Simulation summary

formula, symmetry, functional, result
Ag2CdGeSe4, P1, PET-OMat-S (machine-learned potential), bulk modulus 46 GPa
LaYFe₂O₆, P4/mmm, DFT (PBE), formation energy -2.28 eV/atom